Simulation summary

With r²SCAN, we obtain for La7Co2Sn3 [No. 65] a N(EF) including spin-orbit coupling of 0.45 per eV per atom.
With r²SCAN + spin-orbit coupling, we obtain for TiMn6Al5 [Immm] a magneto-crystalline anisotropy energy density K_MCA of 0.076 MJ/m³, a magnetocrystalline anisotropy (MCA) of 0.013 meV per magnetic atom, a μ₀H_a of 0.15 T, a magnetic hardness parameter of 0.25, a theoretical limit of the magnetic energy product (BH)_max of 133 kJ/m³ and a net spin magnetization of 1.24 T.
With r²SCAN + spin-orbit coupling, we obtain for ordered SnSe0.5S1.5 [No. 31] a spin-orbit-induced spin splitting in the valence band of 4 meV, a CB spin splitting of 15 meV and a conduction-band spin-splitting coefficient α of 0.32 eV Å.
With r²SCAN, we obtain for NbMn2 [Fd-3m] a real part of the dielectric function at 633 nm of -0.81 and an ε″(633 nm) of 26.
With r²SCAN+U, we obtain for MnP4O11 [No. 14] a stiffness matrix element C46 of 2.9 GPa.
With r²SCAN, we obtain for Li2SrTiO4 [No. 152] an effective mass of conduction electrons within the a–b plane of 0.99 m0 and an effective electron mass in the c direction of 0.85 m0.
Calculations on KNa7Pb2O7 [P21/c] with r²SCAN yield an E(VB) − E(VB−1) of 0.00 eV.
Calculations on Y4Pd3Al16 [No. 123] with r²SCAN yield a lightness in the CIE L*a*b* color space of 80, a CIE a* of 0.00, a b* of -1 and a C* (CIELAB color) of 1.
With r²SCAN, we obtain for Y3Zr2Zn3 [No. 71] a stiffness matrix element C11 of 111 GPa, a stiffness matrix element C12 of 49.5 GPa, a stiffness matrix element C13 of 52.9 GPa, a stiffness matrix element C22 of 143 GPa, a stiffness matrix element C23 of 25.3 GPa and a stiffness matrix element C33 of 144 GPa.
With r²SCAN, we obtain for Sc8Co2Bi [C2/m] an occupation n_3d per Sc atom of 1.9, a normalized first moment of the occupied Sc 3d projected density of states about EF of -1.42 eV, an occupation n_3d per Co atom of 7.9, a normalized first moment of the occupied Co 3d projected density of states about EF of -2.03 eV, an occupation n_6s per Bi atom of 1.7 and a normalized first moment of the occupied Bi 6s projected density of states about EF of -11.69 eV.
With r²SCAN, we obtain for BaZnAsF [No. 129] an electric field gradient Vzz at Ba of 0.51 ×10²¹ V/m², a quadrupole asymmetry parameter for barium of 0.00, an unsigned quadrupole coupling constant (QCC) of Ba of 2.93 MHz, a highest zero-field quadrupole resonance frequency of the Ba nuclei of 1.46 MHz, an electric field gradient Vzz at Zn of -0.42 ×10²¹ V/m² and a quadrupole asymmetry parameter for zinc of 0.00.
Calculations on Tl2Cu2HfS4 [No. 12] with r²SCAN yield a CBM effective mass of 0.49 m0.
With r²SCAN+rVV10, we obtain for C22H26Cd2N8O18 [P-1] an average atomic basin volume of cadmium from Bader analysis of 15.1 Å^3, an average atomic basin volume of carbon from Bader analysis of 8.6 Å^3, an average atomic basin volume of oxygen from Bader analysis of 17.3 Å^3, an average atomic basin volume of nitrogen from Bader analysis of 11.3 Å^3 and an average atomic basin volume of hydrogen from Bader analysis of 4.0 Å^3.
With r²SCAN, we obtain for Zr3Mn2Ni [P4/mmm] a NN Zr–Ni separation of 2.77 angstrom and a NN Zr–Mn separation of 2.93 angstrom.
With r²SCAN, we obtain for SrMg6Zn3 [P21/m] a ρ × λ (worst axis) of 23.5 ×10⁻¹⁶ Ω m².
Calculations on Cs2SnSbH [No. 11] with r²SCAN+rVV10 yield a CBM effective mass of 0.25 m0.
Calculations on C2H10AlN [No. 14] with r²SCAN+rVV10 yield an average atomic basin volume of nitrogen from Bader analysis of 11.4 Å^3, an average atomic basin volume of hydrogen from Bader analysis of 9.0 Å^3, an average atomic basin volume of aluminum from Bader analysis of 5.2 Å^3 and an average atomic basin volume of carbon from Bader analysis of 9.4 Å^3.
Calculations on La2Ir3ZnSb4 [No. 115] with r²SCAN yield a dip position in the reflection spectrum of 520 nm and a dip reflectance of 41 %.
Calculations on Mn4Rh2As3 [Amm2] with r²SCAN yield a shear modulus of 46.1 GPa, a Young's modulus E of 122 GPa, a ν of 0.32, a ρ of 7.89 g/cm3, a bulk modulus (K) of 110 GPa and a universal elastic anisotropy index of 0.11.
Calculations on Ta6W5Al [Immm] with r²SCAN yield a bare plasma frequency ωpl of 4.43 eV, an RMS Fermi velocity of 4.50 ×10⁵ m/s, a ρλ of 12.0 ×10⁻¹⁶ Ω m², a smallest intraband plasma frequency of 4.04 eV, a largest intraband plasma frequency of 4.75 eV and a ρλ along the most favorable axis of 10.2 ×10⁻¹⁶ Ω m².
With r²SCAN, we obtain for Y4PtSe3 [No. 139] a real part of the dielectric function at 633 nm of 2.2 and an ε″(633 nm) of 7.5.
With r²SCAN, we obtain for cadmium(II) chromate [No. 12] a ρ of 4.33 g/cm3. Experimentally, CdCrO4 (orthorhombic, Cmcm) has a density of 4.5 g/cm³ (298 K).
Calculations on Zr2RhGa2 [C2/m] with r²SCAN yield a lightness in the CIE L*a*b* color space of 75, a CIE a* of 1, a b* of 2 and a C* (CIELAB color) of 2.
With r²SCAN, we obtain for EuPb [No. 123] an occupation n_5d per Eu atom of 1.5, a normalized first moment of the occupied Eu 5d projected density of states about EF of -2.64 eV, an occupation n_4f per Eu atom of 6.9, a normalized first moment of the occupied Eu 4f projected density of states about EF of -0.52 eV, an occupation n_6s per Pb atom of 1.5 and a normalized first moment of the occupied Pb 6s projected density of states about EF of -8.52 eV.
Calculations on La2CoIrN [No. 123] with r²SCAN yield a lightness in the CIE L*a*b* color space of 79, a CIE a* of -2, a b* of 4 and a C* (CIELAB color) of 5.
With r²SCAN, we obtain for La3NiSn3 [C2/m] a N_5d(EF) of La in states/(eV·La atom) of 0.87, a N_4f(EF) of La in states/(eV·La atom) of 0.062, a N_3d(EF) of Ni in states/(eV·Ni atom) of 0.48, a N_5s(EF) of Sn in states/(eV·Sn atom) of 0.018 and a N_5p(EF) of Sn in states/(eV·Sn atom) of 0.28.
With r²SCAN+rVV10, we obtain for Tl(NH3)2F [No. 15] an E(VB) − E(VB−1) of 0.46 eV.
With r²SCAN, we obtain for Sr2CuGeSi2 [No. 69] a lightness in the CIE L*a*b* color space of 71, a CIE a* of -2, a b* of -3 and a C* (CIELAB color) of 4.
Calculations on Ba2CuAsP [No. 36] with r²SCAN+rVV10 yield a bare intraband plasma frequency ħω_p of 2.04 eV, a lowest bare plasma energy over all polarisations of 0.63 eV, a first (lowest) plasmon energy of 9.45 eV, an opaque-surface solar absorptance α_sol of 67 %, a VLT (10 nm film) of 53 % and a hyperbolic window width of 0.44 eV.
With r²SCAN+rVV10 shifted to the HSE06 gap, we obtain for Ba2HOI [No. 12] a direct absorption onset at α = 1 μm⁻¹ of 4.58 eV, a calculated blueshift of the absorption onset from the bandgap of 0.46 eV, a direct absorption onset at α = 10 μm⁻¹ of 5.02 eV, a coefficient of direct absorption for 589 nm light of 0.00 per μm and a limiting efficiency of a 0.5-micrometre-thick solar cell based on the direct absorption spectrum of 0.0 %.
Calculations on Sc5In2Ga2 [No. 64] with r²SCAN yield a mean atomic volume of 22.1 Å³/atom.
With r²SCAN+rVV10, we obtain for AuSn4Sb5 [No. 139] (remark: metallic, and in good metals electrons carry most of the heat) a K/G of 2.40, a longitudinal wave speed cL of 3.59 km/s, a shear sound velocity of 1.86 km/s, a mean sound velocity vm of 2.08 km/s, a ΘD of 206 K and a minimum lattice contribution to the thermal conductivity of 0.45 W m-1 K-1.